Computed values

1. TiGeO4 [Cmmm]: rigid-ion Morse (force field) mean atomic volume 9.9 Å3/atom
2. Zn4Se3S [P-43m]: PBE mass per unit volume 4.848 g/cm³, mean NN distance 2.420 angstrom, lattice parameter along the a axis 5.664 angstrom, average distance between S and its 4 nearest neighbours 2.387 angstrom, average distance between Se and its 4 nearest neighbours 2.475 angstrom
3. trigonal Sr₂PbMgNb₂O₉ [#164]: PBE (remark: doubtful) hole conductivity effective mass (directional harmonic mean) 1.445 m₀
4. Ga<sub>2</sub>In<sub>5</sub>AlTe<sub>3</sub>Se<sub>5</sub> [Pm]: r2SCAN+D3(BJ) mean atomic volume 30.2 Å3/atom
5. HfTi<sub>2</sub>CN<sub>2</sub> [P-3m1], neutral vacancy on the Hf sublattice (VHf), 24-atom supercell, referenced to the pure elements: LAK (remark: doubtful: it includes the strain energy of another functional's geometry) formation enthalpy 1.75 eV
6. cubic SbNa<sub>3</sub>, (110) slab, 8.0 Å thick layer: r2SCAN calculated smallest direct gap 0.456 eV; vs experiment: SbNa3 (hexagonal, Na3As type, P63/mmc): band gap 1.1 eV (n-type)
7. SnCd<sub>3</sub>Te<sub>4</sub> [P4/mmm], In dopant on a Sn site (InSn), 1-in-4 replacement: r2SCAN (remark: doubtful: the cell's symmetry or starting geometry may have kept it from a lower structure) average distance from the impurity site to the 6 nearest atoms 3.048 angstrom
8. Ga<sub>2</sub>NAs [R3m], (11-20) slab, 5.5 Å thick layer: PBE mean NN distance 2.065 angstrom, distance between the top and bottom atomic planes of the slab 4.591 angstrom, min. internuclear distance 1.889 angstrom
9. Nb<sub>2</sub>ZrTa<sub>3</sub>N<sub>3</sub> [Cm]: r2SCAN mean atomic volume 13.7 Å3/atom
10. AlPt<sub>2</sub>Mg<sub>3</sub> [Fd-3m], Au dopant on a Pt site (AuPt), 1-in-8 replacement: revTPSS (remark: doubtful: it includes the strain energy of another functional's geometry) ΔE<sub>sub</sub> 0.89 eV
11. LiGaTe2 [P-4m2]: PBEsol maximum zone-centre vibrational frequency of the computational cell 355.0 cm-1
12. potassium selenide [I4/mmm], neutral vacancy on the Se sublattice (VSe), +1.5% biaxial (001) strain, 24-atom supercell, K-rich conditions: MACE-MPA-0 (machine-learned potential) (remark: doubtful) formation enthalpy 0.60 eV
13. dicalcium nitride [R-3m], (11-20) slab, 5.3 Å thick layer: PBEsol surface energy per unit area 0.95 J/m2
14. Fe3NiO4 [Pm-3m]: revTPSS calculated band gap 0.00 eV
15. WMo2Si6 [C222], (001) surface, 13.2 Å film: PBE (remark: doubtful: it includes the strain energy of another functional's geometry) surface energy per unit area 1.94 J/m2
16. alpha-manganese sulfide [Fm-3m], (001) slab, 20.4 Å thick layer: PBE (remark: not the ground state) vacuum work function 4.09 eV